compound; symmetry; functional; remark; net magnetization [μB/atom]
KDy2CuO4; P63/mmc; r2SCAN+U; 4f moments left out; 0.00